Relaxed structures from a DFT study of a vacancy of Si next to interstitial O in SiC (P63mc)

They can include metastable forms and reference structures, such as a clean host or a free molecule. Learned potentials proposed many of the starting structures, and made any amorphous part.

A periodic cell (C80OSi79, charge -2), relaxed in HSE06:
160
Lattice="-6.1558 10.6622 0 7.6948 -2.6655 -10.0772 -12.3116 -5.3311 0" pbc="T T T"
Si -7.684 -2.669 -10.075
Si -1.532 -2.643 -10.074
Si -3.123 -0.001 -10.075
Si -0.051 0.128 -10.07
Si -2.996 5.223 -10.071
C -6.157 -5.331 -8.189
C -3.072 -5.324 -8.192
C -7.688 -2.668 -8.183
C -4.615 -2.663 -8.189
C -1.535 -2.654 -8.188
C 1.538 -2.665 -8.195
C 4.616 -2.67 -8.192
C -9.231 0.002 -8.183
C -6.16 -0.003 -8.185
C -3.083 0.009 -8.189
C -0.008 0.027 -8.186
C 3.074 0.003 -8.189
C -10.769 2.675 -8.187
C -7.692 2.665 -8.19
C -4.613 2.657 -8.191
C 1.547 2.673 -8.179
C -6.147 5.329 -8.19
C -3.061 5.31 -8.188
C 0.009 5.335 -8.182
C -1.521 2.676 -7.84
Si -4.614 -6.216 -7.563
Si -6.154 -3.553 -7.558
Si 0.002 -3.553 -7.561
Si -3.072 -3.545 -7.562
Si -7.698 -0.889 -7.555
Si -4.612 -0.881 -7.555
Si -1.539 -0.865 -7.559
Si 1.525 -0.879 -7.568
Si 4.61 -0.893 -7.566
Si -9.234 1.777 -7.561
Si -6.148 1.777 -7.555
Si 3.07 1.786 -7.56
Si -7.688 4.443 -7.564
Si -4.6 4.431 -7.561
Si 1.532 4.44 -7.554
Si -3.078 7.091 -7.57
Si 0.003 7.098 -7.566
Si -3.04 1.8 -7.537
Si -0.012 1.811 -7.524
Si -1.517 4.416 -7.526
C -7.701 -6.224 -5.672
C -9.223 -3.555 -5.659
C -6.153 -3.557 -5.664
C -3.075 -3.547 -5.674
C -7.696 -0.889 -5.657
C -4.623 -0.895 -5.657
C -1.539 -0.875 -5.664
C 1.537 -0.894 -5.667
C -12.313 1.785 -5.668
C -9.237 1.779 -5.664
C -6.165 1.776 -5.657
C -10.769 4.449 -5.672
C -7.691 4.442 -5.675
C -4.609 4.436 -5.665
C -6.158 7.108 -5.67
C -3.087 7.108 -5.669
C -10.774 -0.887 -5.65
C -3.119 1.754 -5.625
C 0.05 1.756 -5.613
C -1.536 4.497 -5.615
Si -6.162 -5.338 -5.053
Si -10.781 2.669 -5.052
Si -1.535 2.669 -5.117
Si -9.224 5.339 -5.052
Si -10.763 -2.669 -5.02
Si -7.692 -2.668 -5.038
Si -4.614 -2.67 -5.039
Si -1.538 -2.653 -5.042
Si -12.314 0.012 -5.024
Si -9.239 0.001 -5.037
Si -6.158 -0.001 -5.031
Si -3.086 0.002 -5.022
Si 0.009 0.003 -5.021
Si 3.073 -0.002 -5.044
Si -7.699 2.669 -5.04
Si -4.621 2.659 -5.022
Si -6.147 5.326 -5.043
Si -3.075 5.337 -5.023
Si -4.622 7.994 -5.039
Si -1.547 7.991 -5.048
C -9.238 -5.335 -3.152
C -4.616 -2.678 -3.15
C -13.864 2.658 -3.157
C -10.786 2.664 -3.171
C -7.705 2.674 -3.15
C -1.54 2.665 -3.17
C -12.323 5.32 -3.173
C -9.216 5.343 -3.182
C -6.151 5.324 -3.174
C -7.699 8.007 -3.173
C -10.761 -2.657 -3.132
C -7.692 -2.667 -3.148
C -12.305 0.005 -3.136
C -9.231 0.006 -3.147
C -6.16 -0.002 -3.137
C -3.081 -0.01 -3.134
C 0.001 -0.007 -3.134
C -4.629 2.668 -3.134
C -3.089 5.333 -3.136
C -4.627 7.992 -3.147
Si -9.255 3.584 -2.559
Si -10.76 6.187 -2.56
Si -10.776 -4.44 -2.515
Si -7.696 -4.448 -2.525
Si -12.318 -1.78 -2.525
Si -9.227 -1.77 -2.511
Si -6.146 -1.79 -2.513
Si -3.068 -1.792 -2.512
Si -13.857 0.882 -2.517
Si -10.773 0.894 -2.517
Si -7.7 0.905 -2.513
Si -4.616 0.889 -2.513
Si -1.54 0.894 -2.523
Si -15.402 3.547 -2.519
Si -12.327 3.545 -2.529
Si -6.165 3.572 -2.511
Si -3.076 3.551 -2.523
Si -7.663 6.239 -2.479
Si -4.631 6.214 -2.497
Si -6.168 8.878 -2.497
C -9.393 3.674 -0.681
C -10.751 6.023 -0.682
C -7.496 6.336 -0.714
C -10.763 -4.423 -0.621
C -12.311 -1.778 -0.624
C -9.213 -1.76 -0.617
C -6.117 -1.824 -0.62
C -13.841 0.88 -0.621
C -10.772 0.888 -0.623
C -7.713 0.95 -0.619
C -4.618 0.888 -0.62
C -1.541 0.89 -0.623
C -12.355 3.528 -0.634
C -3.079 3.55 -0.622
C -15.397 3.554 -0.623
C -6.161 3.58 -0.622
C -13.857 6.215 -0.629
C -4.572 6.215 -0.608
C -9.217 8.868 -0.622
C -6.139 8.929 -0.608
O -9.762 5.028 -0.163
Si -12.303 -5.315 -0.001
Si -10.761 -2.652 -0.004
Si -7.678 -2.673 0
Si -12.308 -0.002 -0.003
Si -6.154 0.002 -0.003
Si -3.078 -0.017 -0.004
Si -13.872 2.652 0
Si -4.633 2.674 -0.003
Si -1.543 2.662 -0.003
Si -15.394 5.33 -0.003
Si -12.338 5.292 0
Si -6.176 5.378 -0.01
Si -7.666 7.958 -0.012
Si -4.627 7.994 -0.001

A periodic cell (C80OSi79), relaxed in HSE06:
160
Lattice="-6.1558 10.6622 0 7.6948 -2.6655 -10.0772 -12.3116 -5.3311 0" pbc="T T T"
Si -7.687 -2.673 -10.072
Si -9.214 -0.015 -10.069
Si -6.098 -0.035 -10.054
Si -3.134 -0.031 -10.054
Si -0.02 -0.008 -10.07
Si -7.684 2.656 -10.073
Si 1.538 2.66 -10.075
Si -4.616 -2.707 -10.031
C -6.179 -5.378 -8.194
C -3.059 -5.372 -8.194
C -4.619 -2.845 -8.235
C -7.684 -2.682 -8.188
C -1.554 -2.673 -8.191
C 1.531 -2.666 -8.192
C 4.612 -2.683 -8.194
C -9.174 -0.014 -8.179
C -0.061 -0.005 -8.181
C 3.058 -0.009 -8.189
C -10.763 2.647 -8.191
C -7.681 2.655 -8.186
C -4.615 2.704 -8.19
C -1.544 2.675 -8.191
C 1.538 2.656 -8.186
C -6.156 5.34 -8.192
C -3.072 5.339 -8.196
C 0.019 5.326 -8.194
C -6.036 0.035 -8.105
C -3.193 0.041 -8.106
Si -4.616 -6.231 -7.569
Si -6.126 -3.579 -7.591
Si -3.111 -3.574 -7.59
Si -0.012 -3.548 -7.56
Si 1.512 -0.892 -7.557
Si 4.606 -0.908 -7.564
Si -9.218 1.769 -7.555
Si -0.012 1.777 -7.556
Si 3.083 1.769 -7.559
Si -7.69 4.437 -7.56
Si 1.564 4.434 -7.557
Si -4.614 4.472 -7.558
Si -1.53 4.454 -7.559
Si -3.081 7.11 -7.56
Si 0.005 7.103 -7.562
Si -7.628 -0.931 -7.528
Si -1.606 -0.923 -7.529
Si -6.137 1.832 -7.532
Si -3.092 1.841 -7.534
O -4.613 -0.385 -7.381
C -4.617 -0.774 -5.789
C -7.698 -6.225 -5.666
C -9.231 -3.558 -5.664
C -6.163 -3.562 -5.688
C -3.072 -3.558 -5.685
C -10.767 -0.89 -5.664
C -7.686 -0.89 -5.65
C -1.549 -0.887 -5.652
C 1.534 -0.888 -5.663
C -12.308 1.777 -5.665
C -9.229 1.778 -5.659
C -3.075 1.821 -5.655
C -0.003 1.78 -5.663
C -10.772 4.44 -5.668
C -7.695 4.453 -5.662
C -4.615 4.461 -5.661
C -1.533 4.456 -5.665
C -6.157 7.117 -5.661
C -3.078 7.113 -5.663
C -6.161 1.82 -5.649
Si -4.618 -2.646 -5.175
Si -6.156 -5.331 -5.053
Si -6.178 0.049 -5.056
Si -3.058 0.05 -5.057
Si -7.687 -2.676 -5.042
Si -1.548 -2.671 -5.04
Si -12.304 0.004 -5.038
Si -9.234 0 -5.037
Si 0 0.001 -5.039
Si 3.08 -0.006 -5.039
Si -13.848 2.665 -5.039
Si -10.772 2.667 -5.041
Si -7.707 2.688 -5.027
Si -4.618 2.694 -5.022
Si -1.53 2.686 -5.035
Si 1.544 2.661 -5.042
Si -9.239 5.337 -5.047
Si -6.159 5.341 -5.036
Si -3.073 5.341 -5.035
Si -4.616 7.999 -5.035
C -10.767 -2.675 -3.158
C -7.693 -2.668 -3.155
C -4.618 -2.629 -3.229
C -12.308 -0.008 -3.151
C -6.149 0.009 -3.17
C -3.089 0.006 -3.172
C 0 -0.005 -3.153
C -1.54 2.665 -3.154
C -12.312 5.333 -3.159
C -7.694 7.996 -3.153
C -9.23 -5.342 -3.145
C -9.234 -0.002 -3.149
C -13.843 2.659 -3.147
C -10.776 2.661 -3.148
C -7.706 2.674 -3.137
C -4.62 2.676 -3.141
C -9.238 5.331 -3.15
C -6.157 5.334 -3.146
C -3.073 5.332 -3.146
C -4.608 7.995 -3.141
Si -10.775 6.241 -2.555
Si -10.769 -4.451 -2.52
Si -7.693 -4.443 -2.523
Si -12.307 -1.79 -2.522
Si -9.234 -1.781 -2.521
Si -6.153 -1.772 -2.545
Si -3.082 -1.774 -2.545
Si -13.841 0.882 -2.508
Si -10.777 0.883 -2.51
Si -7.7 0.892 -2.522
Si -4.618 0.897 -2.523
Si -1.538 0.888 -2.527
Si -15.373 3.543 -2.503
Si -12.31 3.555 -2.524
Si -9.253 3.553 -2.503
Si -6.164 3.559 -2.509
Si -3.074 3.556 -2.512
Si -7.698 6.219 -2.519
Si -4.614 6.217 -2.513
Si -6.151 8.88 -2.518
C -12.31 -1.809 -0.65
C -10.764 -4.463 -0.628
C -9.237 -1.782 -0.628
C -6.154 -1.775 -0.642
C -13.837 0.872 -0.614
C -10.785 0.876 -0.616
C -7.699 0.885 -0.628
C -4.618 0.885 -0.63
C -1.54 0.871 -0.635
C -15.355 3.531 -0.586
C -9.268 3.541 -0.586
C -6.17 3.548 -0.615
C -3.078 3.546 -0.621
C -12.311 3.561 -0.625
C -13.85 6.22 -0.627
C -10.775 6.233 -0.647
C -7.698 6.211 -0.625
C -4.613 6.209 -0.62
C -9.232 8.881 -0.643
C -6.142 8.871 -0.622
Si -10.775 -2.682 -0.002
Si -7.695 -2.662 -0.007
Si -9.243 -0.005 0
Si -6.159 -0.001 -0.006
Si -3.078 -0.008 -0.007
Si -1.535 2.649 -0.002
Si -4.622 2.662 0
Si -12.31 5.345 -0.008
Si -9.245 5.334 -0.004
Si -10.771 8.003 -0.011
Si -7.69 7.991 -0.008
Si -6.151 10.65 -0.004

A periodic cell (C80OSi79, charge +1, net moment 1 μB), relaxed in HSE06:
160
Lattice="-6.1558 10.6622 0 7.6948 -2.6655 -10.0772 -12.3116 -5.3311 0" pbc="T T T"
Si -9.216 -0.013 -10.07
Si -6.1 -0.024 -10.064
Si -3.132 -0.02 -10.066
Si -0.018 -0.006 -10.072
Si -7.683 2.658 -10.076
Si 1.537 2.661 -10.076
C -4.618 -2.945 -8.281
C -6.171 -5.376 -8.199
C -3.065 -5.373 -8.198
C -7.687 -2.677 -8.189
C -1.551 -2.668 -8.191
C 1.533 -2.663 -8.194
C 4.615 -2.679 -8.196
C -9.174 -0.011 -8.181
C -0.061 -0.003 -8.183
C 3.059 -0.005 -8.19
C -10.763 2.647 -8.192
C -7.68 2.653 -8.188
C -4.615 2.703 -8.192
C -1.547 2.67 -8.192
C 1.536 2.659 -8.187
C -6.156 5.342 -8.193
C -3.071 5.341 -8.197
C 0.018 5.326 -8.195
C -6.022 0.024 -8.104
C -3.207 0.03 -8.106
Si -4.616 -6.239 -7.564
Si -6.181 -3.604 -7.568
Si -3.055 -3.599 -7.567
Si -0.001 -3.548 -7.557
Si 1.513 -0.891 -7.556
Si 4.6 -0.91 -7.562
Si -9.219 1.77 -7.554
Si -0.012 1.779 -7.556
Si 3.073 1.77 -7.557
Si -7.682 4.434 -7.557
Si 1.561 4.436 -7.556
Si -4.612 4.473 -7.557
Si -1.532 4.454 -7.56
Si -3.079 7.112 -7.561
Si 0.004 7.102 -7.562
Si -7.64 -0.925 -7.523
Si -1.595 -0.918 -7.525
Si -6.133 1.834 -7.531
Si -3.095 1.842 -7.534
O -4.615 -0.492 -7.426
C -4.617 -0.785 -5.8
C -7.697 -6.222 -5.667
C -9.231 -3.556 -5.663
C -6.164 -3.557 -5.684
C -3.07 -3.554 -5.681
C -10.767 -0.889 -5.664
C -7.689 -0.889 -5.65
C -1.546 -0.886 -5.651
C 1.535 -0.886 -5.663
C -12.309 1.779 -5.666
C -9.229 1.78 -5.66
C -6.159 1.819 -5.652
C -3.078 1.819 -5.657
C -0.004 1.781 -5.664
C -10.772 4.442 -5.668
C -7.695 4.454 -5.663
C -4.615 4.461 -5.662
C -1.534 4.455 -5.666
C -6.156 7.118 -5.661
C -3.077 7.115 -5.664
Si -4.618 -2.657 -5.146
Si -6.181 0.049 -5.059
Si -3.055 0.05 -5.061
Si -6.157 -5.335 -5.048
Si -7.695 -2.671 -5.036
Si -1.539 -2.666 -5.033
Si -12.306 0.005 -5.041
Si -9.237 0.003 -5.037
Si 0.003 0.004 -5.038
Si 3.078 -0.005 -5.038
Si -10.773 2.666 -5.042
Si -7.707 2.688 -5.028
Si -4.618 2.696 -5.021
Si -1.531 2.686 -5.037
Si 1.542 2.664 -5.042
Si -9.237 5.331 -5.041
Si -6.156 5.342 -5.035
Si -3.073 5.342 -5.037
Si -4.613 8.001 -5.034
Si -1.537 7.997 -5.041
C -10.768 -2.673 -3.157
C -7.694 -2.666 -3.153
C -4.617 -2.628 -3.223
C -12.308 -0.005 -3.15
C -6.147 0.008 -3.174
C -3.091 0.005 -3.177
C 0 -0.004 -3.153
C -10.776 2.665 -3.15
C -1.541 2.666 -3.155
C -12.312 5.336 -3.159
C -7.694 7.997 -3.151
C -9.23 -5.34 -3.145
C -9.234 0 -3.15
C -13.844 2.663 -3.149
C -7.705 2.675 -3.138
C -4.62 2.678 -3.141
C -9.237 5.333 -3.149
C -6.156 5.335 -3.146
C -3.074 5.334 -3.146
C -4.608 7.997 -3.141
Si -10.775 6.239 -2.552
Si -10.769 -4.45 -2.521
Si -7.695 -4.442 -2.522
Si -12.308 -1.79 -2.533
Si -9.235 -1.779 -2.523
Si -6.155 -1.769 -2.542
Si -3.079 -1.771 -2.543
Si -13.845 0.887 -2.52
Si -10.775 0.888 -2.521
Si -7.698 0.893 -2.525
Si -4.618 0.899 -2.525
Si -1.538 0.887 -2.531
Si -15.374 3.545 -2.506
Si -12.31 3.558 -2.529
Si -9.251 3.554 -2.505
Si -6.163 3.561 -2.51
Si -3.076 3.558 -2.515
Si -7.696 6.22 -2.518
Si -4.615 6.219 -2.515
Si -6.15 8.882 -2.517
C -10.765 -4.462 -0.628
C -12.311 -1.813 -0.648
C -9.237 -1.78 -0.628
C -6.153 -1.773 -0.642
C -13.84 0.878 -0.617
C -10.782 0.882 -0.619
C -7.699 0.886 -0.629
C -4.618 0.887 -0.632
C -1.541 0.872 -0.637
C -15.356 3.533 -0.585
C -9.267 3.543 -0.586
C -3.078 3.549 -0.622
C -12.311 3.566 -0.63
C -6.17 3.55 -0.616
C -13.85 6.223 -0.627
C -10.774 6.235 -0.647
C -7.698 6.212 -0.624
C -4.613 6.211 -0.62
C -9.232 8.883 -0.643
C -6.142 8.872 -0.622
Si -10.769 -2.686 -0.009
Si -7.693 -2.66 -0.009
Si -12.311 -0.038 -0.032
Si -9.237 -0.004 -0.005
Si -6.157 0.001 -0.007
Si -3.08 -0.007 -0.009
Si -1.542 2.645 -0.01
Si -4.624 2.663 -0.002
Si -12.31 5.35 -0.01
Si -9.244 5.337 -0.005
Si -3.075 5.324 -0.001
Si -10.771 8.006 -0.011
Si -7.691 7.992 -0.008
Si -6.152 10.649 -0.006

A periodic cell (C80OSi79), relaxed in HSE06:
160
Lattice="-6.1558 10.6622 0 7.6948 -2.6655 -10.0772 -12.3116 -5.3311 0" pbc="T T T"
Si -0.02 0.001 -10.076
C -4.619 -2.927 -8.277
C -6.171 -5.367 -8.192
C -3.067 -5.366 -8.194
C -7.674 -2.669 -8.193
C -1.567 -2.66 -8.189
C 1.527 -2.658 -8.19
C 4.614 -2.675 -8.191
C -9.157 -0.009 -8.193
C -0.076 0.003 -8.188
C 3.057 0.001 -8.189
C -5.972 0.055 -8.236
C -3.257 0.062 -8.236
C -10.761 2.648 -8.192
C -7.677 2.655 -8.196
C -4.618 2.715 -8.196
C -1.545 2.669 -8.193
C 1.541 2.661 -8.192
C -6.161 5.347 -8.191
C -3.071 5.342 -8.192
C 0.024 5.325 -8.193
O -4.613 -0.509 -7.853
Si -4.616 -6.236 -7.564
Si -6.165 -3.589 -7.556
Si -3.072 -3.587 -7.554
Si -0.016 -3.539 -7.558
Si -7.579 -0.899 -7.557
Si -1.655 -0.89 -7.554
Si 1.5 -0.883 -7.561
Si 4.6 -0.904 -7.563
Si -9.211 1.768 -7.563
Si -6.124 1.811 -7.555
Si -3.104 1.821 -7.556
Si -0.013 1.781 -7.56
Si 3.083 1.781 -7.561
Si -7.686 4.432 -7.561
Si -1.531 4.449 -7.562
Si 1.577 4.438 -7.564
Si -4.616 4.473 -7.559
Si -3.083 7.114 -7.562
Si 0.006 7.102 -7.564
C -7.7 -6.225 -5.669
C -9.228 -3.553 -5.668
C -6.158 -3.565 -5.668
C -3.077 -3.566 -5.664
C -10.761 -0.89 -5.671
C -7.673 -0.888 -5.667
C -1.561 -0.885 -5.665
C 1.528 -0.885 -5.668
C -12.31 1.774 -5.671
C -9.225 1.774 -5.67
C -6.149 1.782 -5.663
C -3.084 1.786 -5.664
C -0.002 1.78 -5.667
C -10.772 4.436 -5.669
C -7.692 4.439 -5.665
C -1.537 4.445 -5.669
C -4.618 4.45 -5.664
C -6.163 7.114 -5.664
C -3.083 7.11 -5.668
C -4.617 -0.894 -5.408
Si -10.768 2.66 -5.051
Si -1.541 7.993 -5.05
Si -6.158 -5.337 -5.05
Si -7.686 -2.667 -5.043
Si -4.618 -2.69 -5.039
Si -1.549 -2.664 -5.039
Si -9.222 -0.003 -5.05
Si -6.162 0.013 -5.015
Si -3.073 0.015 -5.016
Si -0.011 0.001 -5.048
Si 3.075 0 -5.048
Si -7.692 2.665 -5.04
Si -4.617 2.673 -5.034
Si -1.541 2.669 -5.044
Si 1.543 2.664 -5.047
Si -9.234 5.323 -5.043
Si -6.158 5.335 -5.04
Si -3.077 5.334 -5.043
Si 0.006 5.329 -5.05
Si -4.622 7.999 -5.044
C -9.232 -5.333 -3.159
C -10.769 -2.67 -3.161
C -7.693 -2.663 -3.154
C -12.309 -0.006 -3.162
C -9.232 -0.001 -3.158
C -0.002 -0.002 -3.156
C -13.85 2.661 -3.164
C -10.771 2.662 -3.164
C -7.697 2.666 -3.15
C -1.541 2.663 -3.157
C -12.312 5.334 -3.164
C -9.234 5.328 -3.153
C -6.157 5.332 -3.151
C -3.076 5.33 -3.154
C -7.696 7.998 -3.151
C -4.616 7.995 -3.155
C -4.617 -2.678 -3.138
C -6.167 0.011 -3.124
C -3.07 0.01 -3.125
C -4.619 2.669 -3.146
Si -12.312 3.559 -2.55
Si -10.771 -4.447 -2.528
Si -7.694 -4.441 -2.529
Si -12.31 -1.787 -2.535
Si -9.234 -1.777 -2.525
Si -6.154 -1.776 -2.518
Si -3.079 -1.777 -2.518
Si -13.846 0.885 -2.531
Si -10.774 0.885 -2.533
Si -7.703 0.892 -2.509
Si -4.618 0.892 -2.51
Si -1.533 0.89 -2.511
Si -15.386 3.552 -2.531
Si -9.236 3.554 -2.527
Si -6.16 3.555 -2.517
Si -3.077 3.554 -2.519
Si -10.773 6.215 -2.519
Si -7.696 6.22 -2.522
Si -4.615 6.218 -2.522
Si -6.154 8.883 -2.522
C -12.312 -1.798 -0.65
C -12.312 3.576 -0.671
C -10.767 -4.451 -0.632
C -9.238 -1.774 -0.628
C -6.157 -1.773 -0.623
C -13.843 0.888 -0.636
C -10.782 0.891 -0.636
C -7.707 0.891 -0.617
C -4.619 0.89 -0.617
C -1.533 0.882 -0.62
C -15.378 3.552 -0.633
C -9.244 3.557 -0.629
C -6.166 3.551 -0.621
C -3.077 3.551 -0.624
C -13.851 6.228 -0.633
C -10.772 6.223 -0.626
C -7.695 6.217 -0.627
C -4.611 6.214 -0.627
C -9.229 8.883 -0.623
C -6.145 8.877 -0.625
Si -10.773 -2.674 -0.008
Si -7.698 -2.658 -0.004
Si -15.38 -0.002 -0.005
Si -12.312 -0.017 -0.025
Si -9.248 0.003 -0.002
Si -6.163 0.004 -0.001
Si -3.077 -0.003 -0.002
Si -16.909 2.66 -0.005
Si -13.823 2.674 -0.047
Si -10.799 2.677 -0.047
Si -4.622 2.666 0.001
Si -1.538 2.657 -0.003
Si -15.382 5.329 -0.009
Si -12.312 5.344 -0.011
Si -9.238 5.333 -0.005
Si -6.155 5.329 -0.004
Si -10.771 8.001 -0.003
Si -7.687 7.994 -0.004
Si -6.149 10.655 -0.003

A periodic cell (C80OSi79, charge -2), relaxed in HSE06:
160
Lattice="-6.1558 10.6622 0 7.6948 -2.6655 -10.0772 -12.3116 -5.3311 0" pbc="T T T"
Si -6.144 -5.337 -10.064
Si -3.085 -5.336 -10.071
Si -7.676 -2.666 -10.07
Si -1.563 -2.658 -10.066
Si 1.528 -2.661 -10.076
Si -0.024 0.001 -10.071
Si 3.076 -0.001 -10.071
Si -10.763 2.659 -10.075
Si -4.617 -2.692 -10.018
C -4.622 -2.941 -8.253
C -5.974 0.091 -8.261
C -3.249 0.104 -8.262
C -6.192 -5.39 -8.182
C -3.049 -5.386 -8.187
C -7.667 -2.678 -8.19
C -1.578 -2.666 -8.185
C 1.521 -2.662 -8.185
C 4.607 -2.689 -8.187
O -4.609 -0.505 -8.172
C -9.145 -0.016 -8.191
C -0.087 0 -8.183
C 3.052 -0.005 -8.184
C -10.757 2.641 -8.188
C -7.67 2.644 -8.192
C -4.618 2.722 -8.191
C -1.544 2.672 -8.189
C 1.542 2.657 -8.189
C -6.162 5.345 -8.186
C -3.072 5.339 -8.188
C 0.028 5.323 -8.189
Si -4.616 -6.231 -7.568
Si -6.111 -3.584 -7.57
Si -3.131 -3.58 -7.569
Si -0.033 -3.538 -7.558
Si -7.539 -0.906 -7.55
Si 1.491 -0.884 -7.56
Si 4.599 -0.913 -7.562
Si -9.204 1.761 -7.561
Si -0.015 1.776 -7.556
Si 3.096 1.78 -7.562
Si -7.687 4.422 -7.56
Si -1.528 4.447 -7.558
Si 1.587 4.436 -7.562
Si -4.619 4.473 -7.555
Si -3.088 7.109 -7.56
Si 0.007 7.101 -7.562
Si -1.693 -0.894 -7.548
Si -6.117 1.807 -7.542
Si -3.108 1.824 -7.543
C -7.701 -6.228 -5.666
C -9.227 -3.553 -5.669
C -6.154 -3.564 -5.667
C -3.084 -3.564 -5.663
C -10.758 -0.89 -5.668
C -7.665 -0.887 -5.661
C -1.569 -0.882 -5.658
C 1.524 -0.885 -5.665
C -12.308 1.773 -5.668
C -9.223 1.772 -5.666
C -6.148 1.785 -5.652
C -3.083 1.791 -5.654
C -0.003 1.78 -5.663
C -10.772 4.435 -5.668
C -7.693 4.437 -5.661
C -1.534 4.446 -5.664
C -4.617 4.453 -5.658
C -6.168 7.113 -5.662
C -3.084 7.109 -5.665
C -4.617 -0.876 -5.493
Si -6.154 -5.322 -5.054
Si -7.672 -2.666 -5.051
Si -4.619 -2.613 -5.072
Si 3.075 0.001 -5.051
Si -1.566 -2.663 -5.048
Si -12.302 -0.003 -5.044
Si -9.207 -0.007 -5.046
Si -6.099 -0.018 -5.029
Si -3.136 -0.016 -5.03
Si -0.026 -0.003 -5.046
Si -10.765 2.662 -5.049
Si -7.683 2.661 -5.037
Si -4.617 2.668 -5.03
Si -1.548 2.663 -5.038
Si 1.547 2.661 -5.047
Si -9.238 5.339 -5.048
Si -6.162 5.335 -5.04
Si -3.077 5.333 -5.038
Si -4.628 7.997 -5.046
Si -1.54 7.993 -5.047
C -9.232 -5.331 -3.162
C -10.766 -2.671 -3.163
C -7.693 -2.662 -3.153
C -12.308 -0.008 -3.159
C -9.234 0 -3.152
C -0.001 -0.001 -3.152
C -13.85 2.659 -3.162
C -10.771 2.662 -3.162
C -1.54 2.663 -3.154
C -12.312 5.334 -3.165
C -9.235 5.33 -3.154
C -7.698 7.998 -3.15
C -4.619 7.994 -3.157
C -4.618 -2.684 -3.136
C -6.177 0.017 -3.115
C -3.06 0.017 -3.116
C -7.697 2.664 -3.147
C -4.618 2.669 -3.139
C -6.157 5.331 -3.147
C -3.074 5.329 -3.149
Si -10.772 -4.446 -2.525
Si -7.692 -4.438 -2.53
Si -12.309 -1.791 -2.525
Si -9.231 -1.777 -2.521
Si -6.147 -1.772 -2.524
Si -3.089 -1.772 -2.524
Si -13.842 0.882 -2.514
Si -10.776 0.883 -2.516
Si -7.701 0.889 -2.503
Si -4.618 0.882 -2.512
Si -1.537 0.888 -2.504
Si -3.075 3.55 -2.512
Si -15.39 3.554 -2.536
Si -12.311 3.564 -2.549
Si -9.232 3.558 -2.531
Si -6.16 3.551 -2.514
Si -10.773 6.224 -2.521
Si -7.7 6.222 -2.523
Si -4.615 6.216 -2.519
Si -6.159 8.883 -2.522
C -12.31 -1.799 -0.661
C -12.312 3.584 -0.676
C -10.765 -4.451 -0.63
C -9.24 -1.772 -0.625
C -6.158 -1.774 -0.619
C -13.84 0.89 -0.625
C -10.786 0.895 -0.625
C -7.712 0.893 -0.609
C -4.619 0.889 -0.612
C -1.53 0.881 -0.612
C -6.165 3.549 -0.616
C -3.075 3.55 -0.618
C -15.388 3.557 -0.65
C -9.234 3.564 -0.644
C -13.852 6.228 -0.631
C -10.772 6.22 -0.621
C -7.694 6.218 -0.624
C -4.611 6.212 -0.625
C -9.229 8.882 -0.62
C -6.145 8.876 -0.623
Si -13.83 2.684 -0.052
Si -10.791 2.689 -0.052
Si -7.701 -2.656 0
Si -3.076 -0.004 0.001
Si -16.906 2.659 -0.003
Si -15.382 5.327 -0.005
Si -12.312 5.343 -0.007
Si -9.238 5.331 -0.003
Si -6.153 5.328 0
Si -10.772 7.999 -0.003
Si -7.688 7.995 -0.002
